Calculated properties

HSE06 run on Cd2SnSe4 [Fmm2, no. 42] finished: computed energy band gap = 2.05 eV
HSE03 run on TaGa2Al [I4/mmm, no. 139], (1 0 0) surface, 3.8 Å film (remark: doubtful: it includes the strain energy of another functional's geometry) finished: specific surface energy = 1.84 J m-2
r²SCAN+D3(BJ) run on niobium(IV) telluride [P-6m2, no. 187], 2D sheet, 1 layer finished: formation enthalpy = -0.40 eV per atom
EAM (force field) run on TaCo4Al3 [I4/mmm, no. 139] finished: min. optical phonon freq. at Γ (imag. as negative) = 62.36 1/cm
r²SCAN run on Hf6Zr2N [Fm-3m, no. 225], neutral vacant Hf site (VHf), 36-atom cell finished: mean outward displacement of first-shell atoms from the defect site = 0.074 Å, maximum host-atom displacement Δr_max = 0.074 Å
LDA run on PdIn2 [Fm-3m, no. 225] finished: density of states N(E) averaged over approximately E_F ± 0.2 eV = 0.385 states/eV per atom, mean Fermi speed = 11.34 10⁵ m/s
PET-OMat-S (machine-learned potential) run on ordered W0.25Mo0.75S0.5Se1.5 [Pm, no. 6], Ta-for-Mo substitution (TaMo) (site 2 of 3), 1 in 6 (remark: doubtful: it includes the strain energy of another functional's geometry) finished: ΔE_sub = -0.29 eV
MGGAC run on Ba2LaTi2O7 [I4/mmm, no. 139], neutral vacant O site (VO) (site 3 of 3), 24-atom cell finished: density of states N(E) averaged over approximately E_F ± 0.4 eV = 0.369 states/eV per atom
HSE06 run on Ba3Sc4O9 [R-3m, no. 166], Ti-for-Sc substitution (TiSc) (site 2 of 2), 1 in 12 finished: unit-cell edge length a = 5.770 Å, c-axis lattice parameter = 23.74 Å, mean distance between the dopant and its 6 nearest neighbours = 2.065 Å, volumetric strain based on volume per atom = -0.602 %
HSE06 run on MgGeP2 [I-42d], As substituting for Ge, 1 in 8 finished: computed width of the largest electronic gap close to E_F = 1.348 eV, computed HOMO-LUMO gap = 0.000 eV; vs observed: undoped MgGeP2 (sphalerite, F-43m): band gap 2.0 eV
PBEsol run on holmium(III) phosphate, slab cut parallel to the (110) plane, about 10 Å thick finished: unit-cell edge length a = 5.727 Å, unit cell dimension b = 5.727 Å, mean nearest-neighbour distance = 1.671 Å, vertical distance between the top and bottom atoms = 9.111 Å
r²SCAN+D3(BJ)-ATM run on Sr2Pt2In [C2/c, no. 15], (1 0 0) surface, 14.9 Å film finished: density of states N(E) averaged over approximately E_F ± 0.2 eV = 0.471 states/eV per atom
DD-PBE0 run on Sc2In3GaN6 [C2/m, no. 12] (remark: doubtful: the cell's symmetry or starting geometry may have kept it from a lower structure) finished: computed width of the largest electronic gap close to E_F = 1.197 eV, computed HOMO-LUMO gap = 1.197 eV
HISS run on EuCrO4 [I41/amd], (110) surface, 7.7 Å film finished: computed energy band gap = 1.60 eV
PET-OMat-S (machine-learned potential) run on TiVWFe5Co4 [P1, no. 1] finished: bulk modulus K = 75 GPa
HISS run on ZrTa2SiC4 [P3m1] finished: density of states N(E) averaged over approximately E_F ± 0.4 eV = 0.350 states/eV per atom
PBEsol run on CuNbO3 [P-1, no. 2], (0 1 0) surface, 13.5 Å film finished: valence band maximum below the vacuum level = 5.39 eV
PBEsol run on GaBNP [P3m1, no. 156] finished: computed energy band gap = 0.42 eV
mBEEF run on TaPt2 [Pnma, no. 62], (0 0 1) surface, 12.8 Å film finished: electron work function = 4.26 eV
MACE-MPA-0 (machine-learned potential) run on V3Cr2Al2 [R-3m, no. 166] (remark: without LO-TO splitting) finished: highest optical phonon frequency at Γ = 382 1/cm
PET-OMat-S (machine-learned potential) run on Ti2PdZn [F-43m, no. 216], Mn-for-Ti substitution (MnTi) (next to 4 Pd and 4 Ti), 1 in 16 finished: ΔE_sub = 0.58 eV
r²SCAN+SOC run on BaIr2BAs [I4mm, no. 107], (1 0 0) surface, 11.9 Å film finished: electron work function = 3.66 eV
mBEEF run on U2RhC2 [I4/mmm, no. 139], (0 0 1) surface, 6.2 Å film finished: magnetic moment = 0.58 μ_B/atom
HSE06 run on Ti4RuAlN2 [P-6m2], (11-20) surface, 7.3 Å film finished: electron work function = 3.40 eV